Task: estimate the HSE06 result for Hf-for-W substitution in a freestanding 2H-phase WSe2 monolayer (remark: a lower bound, as the guest's own compounds aren't counted; not checked against measurements).
Answer: formation energy when neutral (W-rich, with Hf from hcp Hf) -0.79 eV and formation energy when neutral (Se-rich, with Hf from hcp Hf) -2.73 eV

Task: estimate the HSE06 result for an adatom of Cl on free-standing monolayer 2H-MoTe2 (remark: not checked against measurements).
Answer: formation energy when neutral (from Cl2 gas) 0.22 eV

Q: What does r2SCAN+rVV10 give for S-for-Se substitution in a freestanding 2H-phase MoSe2 monolayer (remark: a lower bound, as the guest's own compounds aren't counted; not checked against measurements)?
A: The formation energy when neutral (Mo-rich, with S from α-S) is -1.39 eV and the formation energy when neutral (Se-rich, with S from α-S) is -0.36 eV.

Q: What does r2SCAN+rVV10 give for Ru on Mo's site beside a vacancy of S in free-standing monolayer 2H-MoS2 (remark: not checked against measurements)?
A: The formation energy when neutral (from hcp Ru, bcc Mo and α-S) is 4.35 eV.

Task: estimate the HSE06 result for H on S's site in free-standing monolayer 2H-WS2 (remark: a lower bound, as the guest's own compounds aren't counted; not checked against measurements).
Answer: formation energy when neutral (W-rich, with H from H2 gas) 1.52 eV and formation energy when neutral (S-rich, with H from H2 gas) 2.90 eV

Q: What does rev-vdW-DF2 give for Ge on Se's site in free-standing monolayer 1T-PtSe2 (remark: not checked against measurements)?
A: The formation energy when neutral (from diamond-structure Ge and solid Se) is 1.04 eV.

Q: What does rev-vdW-DF2 give for free-standing InSe monolayer with I at the Se site (remark: depends on the cell's size; its spin or shape changed in this method; not checked against measurements)?
A: The formation energy when neutral (from solid I and solid Se) is 1.06 eV.

Task: estimate the r2SCAN+rVV10 result for free-standing 1T-ZrS2 monolayer with Se at the S site (remark: not checked against measurements).
Answer: formation energy when neutral (from solid Se and α-S) 0.36 eV

Q: What does HSE06 give for As on N's site in free-standing monolayer h-BN (remark: depends on the cell's size; not checked against measurements)?
A: The formation energy when neutral (from solid As and N2 gas) is 4.81 eV.